First-principles data

* wz-Al0.75Sc0.25N with a cation-site Gd concentration of 4.17%, no applied stress, one quasirandom Al34Sc12Gd2N48 supercell, single-domain homogeneous reversal by way of the h-BN-type structure: r2SCAN+rVV10 (remark: not checked against measurements) switching barrier 142.6 meV per formula unit, energy of the reversed state relative to the start, with the dopants left in place 8.8 meV per formula unit
* wz-Al0.83Sc0.17N with a cation-site Y concentration of 2.08%, stress-free, single Al39Sc8YN48 special quasirandom structure, lowest-barrier path found without constraints for polarization reversal in 48 formula units: PBEsol (remark: not checked against measurements) switching barrier 73.0 meV per formula unit